First-principles data

monoclinic IrPdSr₃O₆ [#15] by r²SCAN → T_MFA 15 K, Curie–Weiss temperature -11 K, magnon bandwidth 9.3 meV, spin-wave velocity along the fastest direction 5.8 km s⁻¹
TiZn2Al [P4/mmm] by r²SCAN → plasma frequency ωp 4.68 eV, RMS Fermi velocity 5.89 ×10⁵ m/s, ρλ 14.3 ×10⁻¹⁶ Ω m², minimum unscreened plasma frequency 4.23 eV, ωp,max 4.89 eV, ρλ product along the best axis 13.0 ×10⁻¹⁶ Ω m²